DFT results

formula, symmetry, case, theory, work function [eV]
RuY₂, #140, (211) facet, DFT (r2SCAN), 2.69
Pt2Bi3, P63/mmc, (0001) surface, DFT (r2SCAN), 4.10
CuSb₃Ti₅, #193, (11-22) facet, DFT (r2SCAN), 3.96
B₃Fe₅, #140, (001) facet, DFT (r2SCAN), 4.87